r2SCAN run on zinc-blende ZnSe (F-43m), In on Zn's site next to a vacancy of Se, charge -1 (remark: such values missed their lab check, which had only other elements) finished: Se 3d binding energy shift relative to defect-free bulk in the initial-state approximation (single atom 4.2 Å from the defect centre) = -0.30 eV, initial-state Zn 2p BE shift vs. the perfect crystal (avg. of 2 atoms, 4.2 Å from defect center) = -0.37 eV, initial-state Se 3d BE shift vs. the perfect crystal (avg. of 2 atoms, 4.4 Å from defect center) = -0.49 eV, Se 3d binding energy shift relative to defect-free bulk in the initial-state approximation (single atom 4.8 Å from the defect centre) = -0.19 eV, Zn 2p binding energy shift relative to defect-free bulk in the initial-state approximation (single atom 4.9 Å from the defect centre) = -0.25 eV